Computed values

With DFT-HSE06, we obtain for As_Si in β-Si3N4 (charge 0, spin 1/2, about Cs symmetry, nucleus: N with 3 Si at 1.72 to 1.74 Å, 4.52 Å from the atom with the most spin, mean of 2 alike) (remark: this charge is never the stable one) an isotropic hyperfine parameter A_iso of ¹⁴N of 6.58 MHz, a ¹⁴N dipolar HFCC A_dip (A∥ = A_iso + 2A_dip) of 0.53 MHz, a CQ(¹⁴N) of -2.15 MHz, a η of 0.24, a spin-up minus spin-down electron count in the atom's Voronoi cell of 0.012 electrons and a Ns↑ − Ns↓ in the atom's PAW sphere of 0.002 electrons.

Calculations on a Va_Ga-O_N pair in hexagonal GaN (charge -1, spin 1/2, about C1 symmetry, nucleus: N with 4 Ga at 1.95 to 1.96 Å, 2.98 Å from the atom with the most spin) with DFT-HSE06 yield an isotropic hyperfine parameter A_iso of ¹⁴N of 4.29 MHz, a ¹⁴N dipolar HFCC A_dip (A∥ = A_iso + 2A_dip) of 2.11 MHz, a CQ(¹⁴N) of 0.08 MHz, a spin-up minus spin-down electron count in the atom's Voronoi cell of 0.036 electrons, a Ns↑ − Ns↓ in the atom's PAW sphere of 0.002 electrons and a local p-channel spin population (PAW-sphere projection) of 0.027 electrons.

Calculations on N_Al in wurtzite AlN (space group P6_3mc, No. 186) (charge +1, spin 1/2, about Cs symmetry, nucleus: N with 3 N at 1.44 to 1.45 Å, part of the defect and with the most spin) with r2SCAN on HSE06 geometries (remark: in a test radical the isotropic part was over 25% off the all-electron value) yield an isotropic hyperfine parameter A_iso of ¹⁴N of 107 MHz and a ¹⁴N dipolar HFCC A_dip (A∥ = A_iso + 2A_dip) of 33.3 MHz.

Calculations on a Va_N-F_O pair in Si2N2O (space group Cmc2_1, No. 36) (charge -1, spin 1/2, about C1 symmetry, nucleus: N with 3 Si at 1.69 to 1.82 Å, 1.82 Å from the atom with the most spin) with DD-PBE0 on HSE06 geometries yield an isotropic hyperfine parameter A_iso of ¹⁴N of 28.6 MHz, a ¹⁴N dipolar HFCC A_dip (A∥ = A_iso + 2A_dip) of 2.12 MHz, a CQ(¹⁴N) of -2.04 MHz and a spin-up minus spin-down electron count in the atom's Voronoi cell of 0.053 electrons.

With DFT-HSE06, we obtain for N_Si in diamond cubic Si (space group Fd-3m, No. 227) (charge 0, spin 1/2, about C3v symmetry, nucleus: N with 3 Si at 1.84 Å, part of the defect, 3.14 Å from the atom with the most spin) an isotropic hyperfine parameter A_iso of ¹⁴N of 34.5 MHz, a ¹⁴N dipolar HFCC A_dip (A∥ = A_iso + 2A_dip) of 2.18 MHz, a CQ(¹⁴N) of -3.10 MHz, a η of 0.00, a spin-up minus spin-down electron count in the atom's Voronoi cell of 0.072 electrons and a Ns↑ − Ns↓ in the atom's PAW sphere of 0.011 electrons.

Calculations on O_N in h-BN (at the measured lattice, charge 0, spin 1/2, about Cs symmetry, nucleus: N with 3 B at 1.43 to 1.46 Å, 3.88 Å from the atom with the most spin, mean of 2 alike) with PBEsol on HSE06 geometries yield an isotropic hyperfine parameter A_iso of ¹⁴N of 0.57 MHz, a ¹⁴N dipolar HFCC A_dip (A∥ = A_iso + 2A_dip) of 0.13 MHz and a spin-up minus spin-down electron count in the atom's Voronoi cell of 0.001 electrons.

Calculations on N on C's site next to a vacancy of C in C (space group Fd-3m) (charge -2, spin 1/2, about Cs symmetry, nucleus: N with 3 C at 1.46 Å, part of the defect, 2.73 Å from the atom with the most spin) with r2SCAN on HSE06 geometries (remark: in a test radical the isotropic part was over 25% off the all-electron value) yield an isotropic hyperfine parameter A_iso of ¹⁴N of -2.03 MHz and a ¹⁴N dipolar HFCC A_dip (A∥ = A_iso + 2A_dip) of -0.18 MHz.